Calculated properties

Q: What does HSE give for a Ni-for-Au substitution (NiAu) in orthorhombic AuRh2Ba5 in No. 69 (1 of 4 replaced)?
A: The average DOS within approximately ±0.4 eV of the Fermi level is 0.521 states/eV per atom.

Task: estimate the GGA-PBEsol result for double perovskite TaAlCa2O6.
Answer: average electron effective mass 1.40 m0

Q: What does GGA-PBEsol give for Rb2ReBr6 in Fm-3m (remark: not the ground state)?
A: The net magnetic moment μ is 0.3 μB per atom.

Task: estimate the GGA-PBEsol result for a Pb-for-Ga substitution (PbGa) in hexagonal Ga2IrBa in No. 194 (1 of 16 replaced).
Answer: substitution energy E_sub 0.7 eV

Task: estimate the r²SCAN result for the (110) face of tetragonal Co3Ir4Ru in No. 123 (5.6-Å-thick slab) (remark: doubtful).
Answer: surface energy σ 2.8 J m-2

Q: What does r2SCAN+SOC give for a neutral Sr vacancy (VSr) in tetragonal Ga3InAu4Sr2 in No. 115 (supercell of 30 atoms)?
A: The average DOS within approximately ±0.4 eV of the Fermi level is 0.427 states/eV per atom.

Q: What does PET-OMAD-S (machine-learned potential) give for cubic GaCuAgTi in No. 216?
A: The mean atomic volume is 15 Å³ per atom.

Q: What does GGA-PBEsol give for orthorhombic Mo2W2VNbTa2 in No. 63?
A: The E_f is -0.1 eV/atom.

Task: estimate the rev-vdW-DF2 result for Hf2SnS4Se2 in Cm.
Answer: theoretical smallest valence-to-conduction band gap at the same k-point 1.186 eV

Q: What does HSE give for a vanadium-for-Zr substitution in rhombohedral ZrHf2S3Se3 in No. 146 (1 of 4 replaced) (remark: doubtful: it includes the strain energy of another functional's geometry)?
A: The substitution energy E_sub is 2.5 eV.

Q: What does HSE give for a Sb-for-S substitution (SbS) (site 2 of 2) in orthorhombic GaAgS2 (1 of 16 replaced)?
A: The length of lattice vector a is 6.792 Å, the cell parameter along the b axis is 8.126 Å, the c lattice constant is 6.485 Å, the doped-site bond distance d_avg, averaged over the 4 nearest neighbours is 2.676 Å and the lattice volume change on a per-atom basis is 2.361 %.

Q: What does GGA-PBEsol give for Ge substituting for Au in A15 V3Au in Pm-3n (1 in 8)?
A: The average DOS within approximately ±0.4 eV of the Fermi level is 1.294 states/eV per atom.